DFT results

| Compound | Theory | Remark | Minimum energy thermochemically required for the reaction at 0 K [eV] |
|---|---|---|---|
| gas-phase dissociative ionization e⁻ + BMe2Br → BMe2⁺ + Br + 2 e⁻ | PBE0-D3(BJ)//ωB97X-D3(BJ) | not checked against measurements | 10.59 |
| dissociative attachment process e + LuI₂ → I + LuI⁻ in the gas phase | r2SCAN-D4//ωB97X-D3(BJ) | not checked against measurements; includes a large, rough spin-orbit shift | 2.77 |
| gas-phase DI process e⁻ + Fe(CO)₃(OH₂) → 2e⁻ + Fe(CO)₂(OH₂)⁺ + CO | B2GP-PLYP-D3(BJ)//ωB97X-D3(BJ) | not checked against measurements; spin-contaminated | 7.29 |
| gas-phase ion-pair formation e⁻ + SnMe3(O2CH) → SnMe2(O2CH)⁺ + CH3⁻ + e⁻ | ωB97M-V//ωB97X-D3(BJ) | not checked against measurements | 9.07 |
| dissociative (e,2e) reaction of gas-phase AsH(SiH₃) leading to atomic H and rearranged As(SiH₃)⁺ | ωB97M-V//ωB97X-D3(BJ) | not checked against measurements | 11.14 |
| gas-phase ion-pair formation e⁻ + GeH2(PMe3) → GeH(PMe3)⁺ + H⁻ + e⁻ | ωB97M-V//ωB97X-D3(BJ) | not checked against measurements | 8.24 |
| electron-attachment-induced cleavage of vapor-phase BHCl into neutral BCl and the atomic hydrogen anion | ωB97M-V//ωB97X-D3(BJ) | not checked against measurements | 1.84 |
| appearance of I⁺ from gaseous SiHI₂ under electron impact (co-products: SiHI + 2 e⁻) | PBE0-D3(BJ)//ωB97X-D3(BJ) | not checked against measurements | 12.50 |
| gas-phase ion-pair dissociation e⁻ + BF(NH₂) → B(NH₂)⁺ + F⁻ + e⁻ | B2GP-PLYP-D3(BJ)//ωB97X-D3(BJ) | not checked against measurements | 11.13 |
| gas-phase dissociative ionization e⁻ + InMePh → InMe⁺ + Ph + 2 e⁻ | B2GP-PLYP-D3(BJ)//ωB97X-D3(BJ) | not checked against measurements | 8.90 |
| appearance of Cl⁺ from gaseous GeCl(OH)₂ under electron impact (co-products: Ge(OH)₂ + 2 e⁻) | ωB97M-V//ωB97X-D3(BJ) | not checked against measurements | 14.78 |
| gas-phase dissociative ionization e⁻ + HfCp2F2 → HfCp2F⁺ + F + 2 e⁻ | ωB97M-V//ωB97X-D3(BJ) | not checked against measurements | 12.06 |
| electron-attachment-induced cleavage of vapor-phase MoO₂Cl into neutral MoO₂ and the atomic chlorine anion | PBE0-D3(BJ)//ωB97X-D3(BJ) | not checked against measurements | 1.00 |
| the gas-phase ion-pair formation e⁻ + CoCl2(C2H4) → CoCl2⁻ + C2H4⁺ + e⁻ | B2GP-PLYP-D3(BJ)//ωB97X-D3(BJ) | not checked against measurements; spin-contaminated | 8.11 |
| gas-phase dissociative ionization e⁻ + ZnMe(SiMe3) → ZnMe + SiMe3⁺ + 2 e⁻ | PBE0-D3(BJ)//ωB97X-D3(BJ) | not checked against measurements | 9.02 |
| the gas-phase dissociative ionization e⁻ + Hf(NMe2)2(OH) → Hf(NMe2)2 + OH⁺ + 2 e⁻ | ωB97M-V//ωB97X-D3(BJ) | not checked against measurements | 18.33 |